Calculated properties

With r2SCAN+rVV10, we obtain for InGaO3(11-20) [P63/mmc] on indium nitride (11-20) [P63mc] a work of separation of 2.73 J/m², a shortest distance across of 1.92 Å and an interface dipole of -0.104 eV.